Calculated properties

antipolar Pbca-ZrO2 with 6.25% of the host cations replaced by titanium, clamped to the polar phase's (001) plane at +1% biaxial strain, in its own lowest orientation, one quasi-random Zr30Ti2O64 cell; r2SCAN+rVV10; mean Bader charge of Ti: 2.35 e; mean Bader charge of Zr: 2.69 e; mean Bader charge of O: -1.33 e